Computed values

* B7Nb4O24Rb4Sb in #1, start: r²SCAN: G₀W₀@r2SCAN minimum direct G0W0 band gap (r2SCAN starting point) 5.63 eV, minimum direct gap minus fundamental gap from G0W0 on top of r2SCAN 0.03 eV